Crystal	Symmetry	Case	Theory	Remark	Result
Sc-Ir-Au compound Sc2IrAu	#123	-	r²SCAN	-	Ir NQCC (absolute value) 21.5 MHz; highest nuclear quadrupole resonance frequency of iridium 11.0 MHz; electric field gradient Vzz at Au 1.36 ×10²¹ V/m²; Au quadrupolar asymmetry parameter ηQ 0.05; Au NQCC (absolute value) 18.0 MHz; highest nuclear quadrupole resonance frequency of gold 9.01 MHz
VRhSi (vanadium rhodium silicide)	#62	-	r²SCAN	-	asymptotic Curie temperature -602 K
Tl3Bi2CrTe6 (thallium bismuth chromium telluride)	#12	-	r2SCAN+rVV10	-	DOS(EF) (with SOC) 0.06 per eV per atom
Sr5As2 (strontium arsenide)	#15	-	r2SCAN+rVV10	-	local magnetic moment on As -0.01 μ_B
Mn2Al3	I4/mmm	-	r2SCAN+SOC	-	magnetic anisotropy energy density 0.19 MJ/m³; magnetic anisotropy energy (MAE) 0.043 meV per magnetic atom
YZrAu	P21/m	-	r²SCAN	-	electric field gradient Vzz at Au 23.5 ×10²¹ V/m²; Au quadrupolar asymmetry parameter ηQ 0.20; Au NQCC (absolute value) 311 MHz; highest nuclear quadrupole resonance frequency of gold 157 MHz
Hf2TiAuC	P4/mmm	-	r²SCAN	-	electric field gradient Vzz at Hf -49.2 ×10²¹ V/m²; Hf NQCC (absolute value) 4013 MHz; highest nuclear quadrupole resonance frequency of hafnium 860 MHz
Cr-Ni-Cu compound CrNi9Cu2	#123	-	r2SCAN+SOC	-	magnetic anisotropy energy density 0.18 MJ/m³; magnetic anisotropy energy (MAE) 0.030 meV per magnetic atom; magnetic anisotropy field HK 0.76 T; hardness parameter κ 0.79; BH_max limit 74 kJ/m³
In3AlSb4	P-43m	Sb vacancy	DD-RSH-CAM	further charges may be stable	(+1/-1) defect level above the top of the valence band 0.46 eV; (+1/-1) defect level below the bottom of the conduction band 0.46 eV
Cu2 La1 O2 Pu1 Se2	#99	-	r²SCAN	-	local magnetic moment on Pu 4.30 μ_B
a-Ti0.7Nd0.3O1.85 on GaN	-	-	r²SCAN	a learned potential made the glass	insulator density 4.556 g cm⁻³; high-frequency dielectric constant of the insulator 4.416
Co3S8 (cobalt sulfide)	#148	-	r2SCAN+SOC	-	magnetic anisotropy energy density 0.027 MJ/m³; magnetic anisotropy energy (MAE) 0.0092 meV per magnetic atom
perovskite LaTmO3	-	O interstitial (O_i)	r2SCAN with HSE06 band edges	4f levels left out	(+2/+1) defect level above the top of the valence band 0.09 eV
RbAgOsCl6 (rubidium silver osmium chloride)	#1	-	r2SCAN+rVV10	-	effective density of states at the valence band edge at 300 K 2.2e+20 per cm³; energy separation to the next valence band of the same spin 0.17 eV; magnitude of the VBM offset between spin channels 0.05 eV
Y6IrGe2	P-62m	-	r²SCAN	-	Curie temperature 111 K; mean-field critical temperature 156 K; asymptotic Curie temperature 156 K; total magnon bandwidth W_mag 254 meV
Au1 O8 Rb1 S2	#2	at 300 K	r²SCAN	-	Γ_4ph as a percentage of Γ_total for heat-carrying phonons 13; percentage of lattice thermal conductivity from wave-like tunnelling 12